Simulation summary

PBEsol gives RhZr24O47 (P1) a bulk modulus B of 188 GPa. r2SCAN gives Ni4Zn3Pb (P4/nmm) a bulk modulus B of 77 GPa.